- CaZrZn17 [R3m]: r²SCAN average interband ε₂ between 800 and 2500 nm 57
- PmCl2F [R3m]: r2SCAN+rVV10 (remark: 4f levels left out) calculated E_gap 4.77 eV
- BaTe4O9 [C2/c]: r²SCAN mean Ba Bader volume 24.7 Å3, mean Te Bader volume 18.8 Å3, mean O Bader volume 15.6 Å3
- Ag2GaBO4 [I-4]: r2SCAN shifted to the HSE06 gap index of refraction at 589 nm for light polarized perpendicular to the c-axis 2.10, refractive index along the c axis at 589 nm 2.07